| formula | space group | functional | result |
|---|---|---|---|
| BiGa$_{2}$AlB$_{4}$O$_{12}$ | #5 | DFT (r2SCAN) | elastic constant (C46) -10.5 GPa |
| Ca3Ag2Au9 | Immm | DFT (r2SCAN) | formation energy -0.50 eV per atom |
| BaSrMgGa | F-43m | DFT (r2SCAN) | unscreened plasma energy of free electrons 3.77 eV; lowest plasmon 9.38 eV; plasmonic quality −ε1/ε2 at 633 nm 0.31; sunlight absorbed by an opaque piece 39 %; daylight through a 10 nm film 28 %; mean interband ε2 from 800 to 2500 nm 26 |
| Pd4Au3Ga | I4/mmm | DFT (r2SCAN) | field gradient Vzz (Pd) -3.96 ×10²¹ V/m²; field gradient's asymmetry (Pd) 0.14; quadrupole coupling size (Pd) 63.2 MHz; highest NQR line (Pd) 18.9 MHz; field gradient Vzz (Ga) -2.08 ×10²¹ V/m²; field gradient's asymmetry (Ga) 0.00 |
| CrRbP$_{2}$Se$_{4}$S$_{3}$ | #5 | hybrid DFT (HSE06) | calculated least direct gap 2.64 eV |
| Ga$_{17}$PtCr$_{4}$ | #216 | DFT (r2SCAN) | plasma frequency 1.44 eV; rms Fermi velocity 1.87 ×10⁵ m/s; resistivity times mean free path 47.5 ×10⁻¹⁶ Ω m² |
| Al$_{3}$Ag$_{2}$Ba | #191 | DFT (r2SCAN) | shear modulus 41.1 GPa; Young's modulus 103 GPa; Poisson ratio 0.25; density 5.59 g/cm³; hydrostatic bulk modulus 67.9 GPa; universal anisotropy index 0.12 |
| Y$_{3}$O$_{4}$Cl | #63 | DFT (r2SCAN) | elastic constant (C44) 28.1 GPa; elastic constant (C55) 72.3 GPa; elastic constant (C66) 5.5 GPa |
| CdTl$_{3}$Rb$_{3}$F$_{8}$ | #166 | hybrid DFT (HSE06) | calculated least direct gap 4.96 eV; calculated band gap with spin-orbit coupling 4.78 eV; calculated least direct gap with spin-orbit coupling 4.78 eV |
| OsK$_{2}$O$_{4}$ | #12 | hybrid DFT (HSE06) | calculated band gap 2.44 eV |
| V$_{2}$K$_{3}$Br$_{2}$F$_{5}$ | #139 | r2SCAN+U | distance to the next valence band of its spin 0.00 eV |
| Mg2Hf4CN | P-3m1 | DFT (r2SCAN) | states at Fermi level with spin-orbit coupling 0.46 per eV per atom; cohesive energy with spin-orbit coupling 5.73 eV/atom |
| Sn$_{2}$PuTlCl$_{8}$ | #2 | r2SCAN+U | sizes of spin moments (with spin-orbit coupling, Pu) 4.55 μB; net spin moment (with spin-orbit coupling) 4.85 μB per formula unit |
| Ir$_{2}$RhV$_{3}$ | #123 | DFT (r2SCAN) | mean Bader charge (V) 1.16 e; mean Bader charge (Rh) -1.05 e; mean Bader charge (Ir) -1.22 e |
| AlTiRu$_{2}$ | #123 | DFT (r2SCAN) | bulk modulus 226 GPa |
| ZrFe$_{2}$Sr$_{3}$O$_{9}$ | #164 | r2SCAN+U | nearest neighbours (Fe–O) 1.91 Å; nearest neighbours (Zr–O) 2.05 Å; nearest neighbours (Sr–O) 2.72 Å |